Ti (space group P6₃/mmc), Si substituting for Ti at the unstable stacking fault for 1/3[-12-10] slip on (10-10) by PBEsol on r2SCAN geometries (remark: not checked against measurements) → segregation energy (on the site nearest the fault plane, negative if bound) 0.515 eV, segregation energy (on the lowest site near the fault, negative if bound) -0.075 eV